Computed values

Na₃CuGa₄Si₈O₂₄ in No. 3 was studied in r²SCAN, where its formation energy equals -2.6 eV/atom.

Ba2PtGeBN in Imm2 was studied in r2SCAN+rVV10, where its formation energy equals -1.0 eV/atom.

Cu₂₄Al₇Pb in No. 225 was studied in r²SCAN, where its formation energy equals -0.1 eV/atom.

Ba₂SrTeO₆ in No. 12 was studied in r2SCAN+rVV10, where its formation energy equals -2.7 eV/atom.

La₄₇MgNi₁₅C in No. 8 was studied in r²SCAN, where its formation energy equals -0.2 eV/atom.

Within r²SCAN, Ta6Au2C3 in R-3m is found to have a formation energy of -0.6 eV/atom.

Within r²SCAN, Sn₃Si in No. 122 is found to have a formation energy of 0.1 eV/atom.

Within r2SCAN+rVV10, Na₂CuVSe₄ in No. 5 is found to have a formation energy of -0.9 eV/atom.

Within HSE06, Ba₂GaNbO₆ in No. 225 is found to have a formation energy of -2.8 eV/atom.

Within r2SCAN+rVV10, In₂SbP in No. 122 is found to have a formation energy of -0.3 eV/atom.

Within HSE06, Be₄B₆O₁₃ in No. 217 is found to have a formation energy of -2.6 eV/atom.

Within BEEF-vdW, Ba₂Pd₉Hg in No. 187 is found to have a formation energy of -0.4 eV/atom.

Within B3LYP, Bi₂Si₂O₇ in No. 2 (spin-paired calculation) is found to have a formation energy of -2.2 eV/atom.

RbInHfO4 in P21/m was studied in r²SCAN, where its formation energy equals -2.6 eV/atom.

Ti₃Cu₄Sn₄ in No. 121 was studied in r²SCAN, where its formation energy equals -0.2 eV/atom.

Within r²SCAN, La4Zn3O9 in Pnma is found to have a formation energy of -2.9 eV/atom.

Within r2SCAN+rVV10, Cs₁₀Si₄Te₂Se in No. 8 is found to have a formation energy of -0.7 eV/atom.

Within r²SCAN, Ga2Zr7N7 in P4/nmm is found to have a formation energy of -1.6 eV/atom.

AgGaSi3H2Cl3 in C2/m was studied in r²SCAN, where its formation energy equals -0.5 eV/atom.

Within r²SCAN, CoNi₃ in No. 166 is found to have a formation energy of 0.0 eV/atom.

Within r²SCAN, Ir₃₂ZnAl₃₁ in No. 160 is found to have a formation energy of -1.0 eV/atom.

Within PBEsol, TiTa5Re10N24 in C2/m is found to have a formation energy of -0.6 eV/atom.

LiTiV₂F₁₅ in No. 161 was studied in r2SCAN+U+rVV10, where its formation energy equals -3.0 eV/atom.

VRe₄B₃ in No. 140 was studied in r²SCAN, where its formation energy equals -0.3 eV/atom.

Sr₂AlO₃F in No. 129 was studied in r2SCAN+rVV10, where its formation energy equals -3.5 eV/atom.

Within r2SCAN+rVV10, YInS₂ in No. 12 is found to have a formation energy of -1.6 eV/atom.

Within r²SCAN, lanthanum sesquioxide (La₂O₃) in No. 166 is found to have a formation energy of -3.6 eV/atom. When La2O3 (A-type hexagonal, P-3m1) is measured, the formation enthalpy is -1793.7 kJ/mol.

InGa₄Sb₅ in No. 82 was studied in HSE06, where its formation energy equals -0.2 eV/atom.

Within r²SCAN, Li₂MgGeSe₄ in No. 121 is found to have a formation energy of -1.0 eV/atom.

LuTi₂N₂ in No. 71 was studied in r²SCAN, where its formation energy equals -1.6 eV/atom.

Within PBE0, Zr₂Tc₂C₃ in No. 12 is found to have a formation energy of -0.6 eV/atom.

Within r2SCAN+rVV10, Be₃Se₂S in No. 44 is found to have a formation energy of -1.0 eV/atom.